First-principles data

ScF3(100) at its fivefold site, reaction Sc(N2H4)* + N2H4(g) → Sc(N2H4)2* at a top Sc atom (originally bonded to 5 F), 1.62 nm² cell by HSE06-D3(BJ)//r²SCAN+rVV10 (remark: not checked against measurements; a state may be metastable; includes a rearrangement of the surface) => ΔE_rxn for the ligand-uptake step -0.91 eV